FeSiP6 (space group C2/m)
functional: r²SCAN
L* value: 73
color coordinate a*: 0.00
color parameter b*: -2
C* (CIELAB color): 2

Y6Ga2S3 (space group C2/m)
functional: r²SCAN
interband contribution to ε2 at 0.5 eV: 37
interband contribution to ε2 at 0.75 eV: 30
interband contribution to ε2 at 1 eV: 22
interband contribution to ε2 at 1.25 eV: 17
interband contribution to ε2 at 1.5 eV: 16
interband contribution to ε2 at 2 eV: 11